Formula & Space group & Case & Method & Average volume per atom [Å³/atom] \\
\hline
Ba2UZnO6 & Fm-3m & +4.5% biaxial strain in the (001) plane & r²SCAN+rVV10 & 15.4 \\